First-principles data

methylated amorphous SiO2 with 2.8 × 10¹⁴ Si-CH3/cm² and 1.4 × 10¹⁴ OH/cm² (SiOCH model), reaction [C2H3O2]* + RuCpEt(CO)2 → [C2H3O2]Ru(C5H5)Et(CO)* + CO (RuCpEt(CO)2 = dicarbonyl(cyclopentadienyl)(ethyl)ruthenium) at a full inhibitor layer of acetic acid (bound by AcOH + OH* → C2H3O2* + H2O; 0.7 per nm²), 1.45 nm² surface unit cell; r2SCAN+rVV10 (remark: not checked against measurements; an unconfirmed saddle; one patch of a glass that a learned potential made; the slab may have a lower form); apparent activation energy relative to the separated reactants 1.98 eV; Ea from the adsorbed state 2.57 eV